Calculated properties

crystal; system; functional; density of states within about 0.4 eV of the Fermi energy [states/eV per atom]
B2 PdCu; substitutional Ga on the Cu site, 12.5% Ga substitution; r2SCAN meta-GGA; 0.386